Computed values

With ωB97X-D3(BJ), we obtain for gaseous Pd(PMe3) (name: (trimethylphosphine)palladium) a Pd–P interatomic distance of 2.172 Å.